Simulation summary

* α-quartz SiO2(0001) with a geminal silanol surface concentration of 9.7 × 10¹⁴ cm⁻², surface O atom (bonded to 2 Si; 2.3 Å below the surface's top heavy atom; one of 7 alike): r2SCAN+rVV10 shortest O–Si bond length 1.61 Å, longest O–Si bond length 1.62 Å
* the reaction HCl* → Cl* + H* on Rh(111) precovered with 7.9 CO per nm², 1.01 nm² cell: RPBE//rev-vdW-DF2 reverse barrier height, E_b,rev, from products at infinite separation on the surface 0.93 eV
* aqueous conversion of [SiO(C2H2O3)(OH)2]²⁻ (tetrahedral, singlet, ligand bound by 1 alcohol O) to [Si(C2H2O3)(OH)4]²⁻ (trigonal bipyramidal, singlet, ligand bound by 1 alcohol O), balanced by liquid water; ligand, in any protonation state: glycolate: r2SCAN-D4/SMD//B3LYP-D4 with no outer waters (remark: not checked against measurements) standard free energy change ΔG° at 25 °C 10.8 kJ mol⁻¹
* GeSi3 in P-4m2, P interstitial defect, ordered phase of the alloy: DD-RSH-CAM nearest-neighbor P-Si distance (charge state +1) 2.23 Å, nearest-neighbor P-Si distance (charge state 0) 2.18 Å, nearest-neighbor P-Si distance (charge state -1) 2.15 Å
* wurtzite AlN with Ca on 2.08% of the cation sites and O on 2.08% of the anion sites, zero stress, one Al47CaN47O special quasirandom structure (SQS): LDA stiffened longitudinal acoustic velocity along c 10.76 km/s
* amorphous InGaZnO4 (cooled at 3 K/ps), O atom (bonded to 1 In and 2 Ga; 3.46 Å from the defect) at interstitial H (charge -1; as a hydroxyl; nearest metals Ga at 2.4 Å, In at 2.5 Å, In at 2.8 Å, In at 3.2 Å and Zn at 3.3 Å): HSE06 on r2SCAN geometries (remark: such values missed their lab check; a learned potential made the glass; it may ionize in a larger cell; metals trap two of the electrons, and in HSE06 such forms are almost never as stable as charge +1; includes a lasting rearrangement of the glass) C_Q(¹⁷O) 5.15 MHz
* thermal ALD cycle MoOCl4 → purge → SiCl4 → purge → H2 → purge for MoSi2 on Si-terminated MoSi2(112) of the tetragonal phase, doses: 10 Pa for 2 s then 100 Pa for 10 s then 100 Pa for 10 s, with 5 s purges: a mean-field microkinetic model on RPBE//rev-vdW-DF2 (worse than guessing on published processes) (remark: this model missed its lab check; some by-products' volatility is assumed; saturation is unsure, as dense layers rebuild the surface; no growth of MoSi2, with solid SiO2 favoured; that may be false, as this functional puts deposition too far uphill) net Mo GPC at 100 °C -0.016 atoms/nm², net Si GPC at 100 °C -0.031 atoms/nm²
* gas-phase ion-pair formation e⁻ + WO2(NMe2) → WO(NMe2)⁺ + O⁻ + e⁻: PBE0-D3(BJ)//ωB97X-D3(BJ) (remark: not checked against measurements; a ground state's spin is unsure) thermochemical threshold E_th(0 K) 13.22 eV
* layered hexagonal (held flat) ZnO with Mg on 33.3% of the cation sites, clamped to the wurtzite phase's (0001) plane at -3% biaxial strain, one quasi-random Zn32Mg16O48 cell: PBEsol (remark: the same calculation in HSE06 missed its lab check) computed E_g (counting any defect levels) 1.34 eV
* reaction Ni(CH2CHCH2)Cp(g) + 2 SiH4(g) → NiSi2(s) + CpH(g) + CH3CHCH2(g) + 3 H2(g): RPBE//rev-vdW-DF2 (remark: this method missed its lab check, putting depositions too far uphill) reaction energy without zero-point or thermal corrections -2.05 eV, Gibbs free energy change at 200 °C for gaseous reactants and products each at 1 bar -3.13 eV, Gibbs free energy change at 300 °C for gaseous reactants and products each at 1 bar -3.36 eV, Gibbs free energy change at 400 °C for gaseous reactants and products each at 1 bar -3.59 eV
* formation of cyclo[CCHCHCHCHCH]* and OH* from C6H6* and O* on the (10-11) surface of ruthenium: RPBE//rev-vdW-DF2 (remark: not checked against measurements) ΔE_rxn (species adsorbed separately) 0.57 eV
* the gas-phase dissociation ZnMe(GeH3) → ZnMe + GeH3: ωB97M-V//ωB97X-D3(BJ) (remark: not checked against measurements) bond cleavage energy at 0 K 2.90 eV
* gas-phase dissociative ionization e⁻ + InCl2(NEt2) → InCl2 + NEt2⁺ (rearranged) + 2 e⁻: B2GP-PLYP-D3(BJ)//ωB97X-D3(BJ) (remark: not checked against measurements) thermochemical threshold E_th(0 K) 7.50 eV
* Ta(NH)I2* + H* → Ta(NH)I* + HI* on the N-terminated ε-TaN(10-11) surface: r2SCAN+rVV10//rev-vdW-DF2 (remark: the same calculation in rev-vdW-DF2 missed its lab check; no saddle, and the path may rise further) barrier along the proposed path, relative to the separately adsorbed reactants 2.97 eV
* rock-salt-structured MgO with Mg-site Be substitution (1 in 16 f.u.), (111) film at -1% biaxial strain, space group Cm, pseudocubic axes a ≤ b ≤ c: r2SCAN+rVV10 (remark: not checked against measurements) a 4.153 Å, unit cell parameter b 4.153 Å, c-axis lattice constant 4.166 Å, V/f.u. 17.96 Å³, largest deviation of α, β or γ from 90° 0.8 °
* (111) surface of iridium with 25% of its fcc hollows occupied by oxygen in a 2×2 superstructure, surface Ir atom (bonded to O and 9 Ir, and to Hf of the adsorbate; 1.3 Å below the adsorbate-free surface's top heavy atom) beside reacted HfI4 (split into HfI3 (on Ir and O) and I (on Ir)), surface coverage 0.98 nm⁻²: PBEsol ΔSCF on r2SCAN+rVV10 geometries (remark: its lab check passed, but had no case like this; other products may be lower) Fermi-referenced Ir 4f7/2 XPS binding energy calibrated to a single measured peak 60.68 eV, ΔBE(Ir 4f7/2) vs. the substrate peak -0.13 eV